Calculated properties

compound  space group  method  formation energy from the elements [eV/atom]  experiment
RbSr(CO3)F  P-6m2  r2SCAN meta-GGA  -2.60  -
NdAl3(BO3)4  R32  r2SCANh  -3.09  -
AlGaMg  I4_1/amd, #141  r2SCAN meta-GGA  -0.04  -
tenorite (CuO)  -  r2SCAN+U  -0.80  formation enthalpy = -157 kJ/mol (298 K)
SrLa2Te4  I-42d  r2SCAN meta-GGA  -1.92  -
Ba2Pd2Sn  Immm  r2SCAN+rVV10  -0.71  -
C54 Ge2Ti  -  GGA-PBEsol  -0.52  -
Ba3MoO6  P21/c  HSE06 hybrid DFT  -2.58  -
AgBHg2S4  Pmn2_1, #31  r2SCAN meta-GGA  -0.28  -
Ag2S3SnTeZn  Cm, #8  HSE06 hybrid DFT  -0.42  -
Ba5Bi2O2  Ima2, #46  r2SCAN meta-GGA  -1.91  -
AgCuGeHgSe4  I-4, #82  r2SCAN+rVV10  -0.26  -
IPZn2  I-42d, #122  r2SCAN meta-GGA  -0.46  -
Ga2Mn  P4/mmm, #123  r2SCAN+rVV10  -0.17  -
defect chalcopyrite CdGa2Te4  I-4  r2SCAN meta-GGA  -0.47  -
Pr4Ge2Cl3  P-3m1  rev-vdW-DF2  -1.58  -
SSb4Te2  R-3m, #166  vdW-DF-cx  -0.12  -
CdF2  P4_2/mnm, #136  r2SCAN0  -2.53  CdF2 (Fm-3m): formation enthalpy = -700.4 kJ/mol, or -2.42 eV/atom (298 K, fluorine bomb calorimetry)
Ge2Li4Th  P4_2/mnm, #136  r2SCAN meta-GGA  -0.53  -
NaCl-type AsPa  -  r2SCAN meta-GGA  -1.21  -
Be4LiNi  F-43m, #216  r2SCAN meta-GGA  -0.12  -
Cr3NRh  Pm-3m, #221  r2SCAN+rVV10  -0.36  -
ZnAlSbTe  Pca21  r2SCAN meta-GGA  -0.40  -
LaN2OTa  Fmmm, #69  r2SCAN meta-GGA  -2.21  -
ordered Ga0.5Al0.5As0.5P0.5  I2_12_12_1, #24  HSE06 hybrid DFT  -0.57  -
TaMnGe  P-62m  r2SCAN meta-GGA  -0.34  -
calcite-type InBO3  R-3c  r2SCANh  -2.31  -
As3Sn4  R-3m, #166  r2SCAN meta-GGA  -0.06  -
ordered Sc2Se0.5S2.5  C2/m, #12  r2SCAN meta-GGA  -2.07  -
BHfN3Zr3  Pm-3m, #221  r2SCAN meta-GGA  -1.66  -
CuZn2InSe4  I-42m  HSE06 hybrid DFT  -0.73  -
ordered ScSe0.75S0.25  Cmmm, #65  r2SCAN meta-GGA  -1.89  -